{"compound": "cubic InAs", "space_group": "F-43m", "system": "constant hydrostatic P = 8 GPa, tension ∥ [111], other σ_ij relaxed, σ and ε referenced to the state under P alone", "method": "DFT (r2SCAN)", "smallest Christoffel matrix eigenvalue ρv² over all directions at 20% tensile strain [GPa]": 3.8}
{"compound": "CoSi2", "space_group": "Fm-3m", "system": "fluorite-type structure, in tension along [211], other stresses relaxed", "method": "DFT (r2SCAN)", "remark": "past the first instability in r2SCAN", "smallest Christoffel matrix eigenvalue ρv² over all directions at 10% tensile strain [GPa]": 30.8, "smallest Christoffel matrix eigenvalue ρv² over all directions at 11.2% tensile strain [GPa]": 6.1, "smallest Christoffel matrix eigenvalue ρv² over all directions at 13.8% tensile strain [GPa]": 34.0, "smallest Christoffel matrix eigenvalue ρv² over all directions at 22.5% tensile strain [GPa]": 23.0}